Simulation summary

DFT-PBE run on HgZnGaSb2 (space group P2/m), at 8 GPa finished: density of states within about 0.2 eV of the Fermi energy = 0.395 states/eV per atom
DFT-PBE run on NbO2 (space group I41/amd) finished: density of states within about 0.2 eV of the Fermi energy = 0.242 states/eV per atom
DFT (LDA) run on tetragonal Hf₂CS₂ (space group I4/mmm, tetragonal) finished: density of states within about 0.2 eV of the Fermi energy = 0.137 states/eV per atom
DFT-PBEsol run on In2GaTe2Se (space group P3m1), -4.5% biaxial strain in the (0001) plane finished: density of states within about 0.2 eV of the Fermi energy = 0.396 states/eV per atom, mean in-plane stress (negative in compression) = -3.051 GPa
DFT-PBE run on rhombohedral SbAlNP (space group R3m, rhombohedral) finished: density of states within about 0.2 eV of the Fermi energy = 0.229 states/eV per atom, mean Fermi velocity ⟨v_F⟩ = 12.59 10⁵ m/s
optB88-vdW run on Zr2TaNbSi4 (space group P2/m), -1% biaxial strain in the (100) plane finished: density of states within about 0.2 eV of the Fermi energy = 0.582 states/eV per atom
PBE+D3(BJ) run on orthorhombic Si₄CGe₃ (space group Amm2, orthorhombic), uniaxial [010] strain of +1.6% (remark: doubtful) finished: density of states within about 0.2 eV of the Fermi energy = 0.113 states/eV per atom
PBE+D3(BJ) run on TiSSe (space group P3m1) finished: density of states within about 0.2 eV of the Fermi energy = 0.252 states/eV per atom, mean Fermi velocity ⟨v_F⟩ = 3.672 10⁵ m/s, isotropic shear modulus μ (Hill approximation) = 30.82 GPa, aggregate Young's modulus Y (VRH) = 74.33 GPa, single-crystal elastic constant C11 = 125.3 GPa, single-crystal elastic constant C12 = 26.51 GPa
DFT-PBE run on orthorhombic Co₃Ir (space group Pmm2, orthorhombic) finished: density of states within about 0.2 eV of the Fermi energy = 1.092 states/eV per atom, spin polarisation near the Fermi level = -22.66 %, maximum local spin moment = 1.841 Bohr magnetons
DFT-PBEsol run on Co4HfZrSi4 (space group Cmmm) finished: density of states within about 0.2 eV of the Fermi energy = 0.511 states/eV per atom
DFT (LDA) run on ZrNb3Si4 (space group Pmm2) finished: density of states within about 0.2 eV of the Fermi energy = 0.495 states/eV per atom
TPSS run on trigonal GeSi₃C₃Sn (space group P3m1, trigonal), at 12 GPa finished: density of states within about 0.2 eV of the Fermi energy = 0.180 states/eV per atom
DFT-r2SCAN run on orthorhombic AuTe₂I (space group Pmma, orthorhombic), under biaxial strain of -1.2% in the (001) plane (remark: doubtful) finished: density of states within about 0.2 eV of the Fermi energy = 0.087 states/eV per atom
vdW-DF-cx run on hexagonal Pb₃Si (space group P6̄m2, hexagonal) finished: density of states within about 0.2 eV of the Fermi energy = 0.590 states/eV per atom
DFT-r2SCAN run on HfSi2CGe2 (space group Cm) (remark: doubtful) finished: density of states within about 0.2 eV of the Fermi energy = 0.333 states/eV per atom
LAK run on orthorhombic Sc₃V₃Bi₂ (space group Amm2, orthorhombic), at 2 GPa (remark: doubtful) finished: density of states within about 0.2 eV of the Fermi energy = 1.017 states/eV per atom